First-principles data

monoclinic HfO$_2$ (space group P2$_1$/c, No. 14), $\mathrm{Ir_{Hf}}$, μ$_{tot}$(q = -4) = 1 μB, μ$_{tot}$(q = -5) = 0 μB, q = -5 in a metastable atomic configuration by HISS (remark: one charge is never the lowest (negative U); an unsure charge correction; such values missed their lab check) → vertical defect-to-conduction-band transition energy, initial charge -5 1.88 eV
indium zinc oxide (amorphous, 1 In per 1 Zn), O atom (bonded to 2 In and 2 Zn; 2.87 Å from the defect) at an O vacancy (charge 0; the missing O was bonded to 3 In and 1 Zn; nearest metals Zn at 1.9 Å, In at 2.1 Å, In at 2.2 Å, In at 2.7 Å and Zn at 3.3 Å) by HSE06 on r2SCAN geometries (remark: such values missed their lab check; a learned potential made the glass; the structure isn't a minimum in HSE06; it may ionize in a larger cell) → C_Q(¹⁷O) 1.07 MHz
SiMe3(NHSiMe3) adsorbed on TiN(111), with a full layer of O in the places of the next N, molecularly adsorbed at 0.68 per nm² by rev-vdW-DF2 (remark: an idealized termination; a bond of the surface opens) → shortest N-Ti bond length between adsorbate and surface 2.15 angstrom
half-Heusler MgPdSb (space group F-43m), r2SCAN structure by PBEsol → Fermi velocity averaged over the Fermi surface 8.80 ×10⁵ m/s